According to RPBE//r2SCAN+rVV10, the reaction BH2* + H* → BH* + H2(g) (elimination from an adsorbed fragment; the group's H leaves with the other site's H) at two bonded surface atoms (Ge-BH2 and Ge-H) on otherwise passivated Si(110):H surface (1.25 nm² cell) (remark: not checked against measurements) has a reaction energy to the separated products of 1.17 eV.
According to r2SCAN+rVV10, the etch step (*Si)2(*SiF)CF + F(g) → (*Si)2CF2 + *SiF• (F• breaking the C-Si dimer bond, from the C side; C in place of the reacting Si atom) on Si(100)-(2×1) slab fully F-capped at the dimers, one F per dimer atom (1.18 nm² cell) (remark: not checked against measurements) has a reaction energy from the separated reactants to the product, at the best site found of -2.64 eV.
At the RPBE//rev-vdW-DF2 level, the elementary step Al(CH3CH(CH2)CH3)Br* → Al(CH3CH(CH2)CH3)* + Br* on Al-terminated D0_23 ZrAl3(110) (remark: this method puts whole depositions too far uphill) shows a ΔE of reaction with adsorbates at infinite separation of -0.09 eV.
According to optB88-vdW//rev-vdW-DF2, the surface reaction SiCl3CH2CHCH2(a) → CH2CHCH2(a) + SiCl3(a) on NiSi(010) terminated by both Ni and Si atoms (cell with b < a < c) (remark: not checked against measurements) has a ΔE of reaction with adsorbates at infinite separation of -0.16 eV.
According to rev-vdW-DF2, *CH2C(O)O → *CHC(O)O + *H over Ir(100) (remark: not checked against measurements) has a ΔE of reaction with adsorbates at infinite separation of -0.22 eV.
At the optB88-vdW//rev-vdW-DF2 level, splitting of chemisorbed CH3N(CH3)CH2CH2NCH2 into adsorbed CH3N(CH3)CH2CH2NCH and a hydrogen adatom on Al-terminated Ni2Al3(10-11) (remark: not checked against measurements) shows a ΔE of reaction with adsorbates at infinite separation of -0.27 eV.
According to optB88-vdW//rev-vdW-DF2, the reaction SiHI* → SiI* + H* on Si/Ti-terminated Ti5Si3(0001) (remark: not checked against measurements; the program warned about an electronic state) has a ΔE of reaction with adsorbates at infinite separation of -0.54 eV.
At the optB88-vdW//rev-vdW-DF2 level, the reaction CHCNH2* → CHCNH* + H* on Al/Cu-terminated η2-CuAl(001) (axes b < c < a) (remark: not checked against measurements) shows a ΔE of reaction with adsorbates at infinite separation of 0.03 eV.
At the rev-vdW-DF2 level, the reaction AlH(dmap)* → Al(dmap)* + H* on Al-terminated NiAl(100) (dmap: 1-dimethylamino-2-propoxide) (remark: this method puts whole depositions too far uphill) shows a ΔE of reaction with adsorbates at infinite separation of -0.03 eV.
At the r2SCAN+rVV10//rev-vdW-DF2 level, the reaction Zn(Me-amd)* → Zn* + Me-amd* on Co(0001) (Me-amd: N,N'-dimethylacetamidinate) (remark: this method puts whole depositions too far uphill) shows a ΔE of reaction with adsorbates at infinite separation of -0.34 eV.
At the RPBE//rev-vdW-DF2 level, the reaction SiH2Cl2* → SiH2Cl* + Cl* on Si-terminated C54-TiSi2(111) precovered with 1.7 C6H6 per nm² (1.82 nm² cell) (remark: not checked against measurements; it may split as it lands) shows a ΔE of reaction with adsorbates at infinite separation of -0.33 eV.
At the RPBE//rev-vdW-DF2 level, the reaction Mo(N(CH3)2)4(NH3)* → Mo(N(CH3)2)4* + NH3* on Mo/N-terminated β-Mo2N(001) (remark: this method puts whole depositions too far uphill; the program warned about an electronic state) shows a ΔE of reaction with adsorbates at infinite separation of -1.14 eV.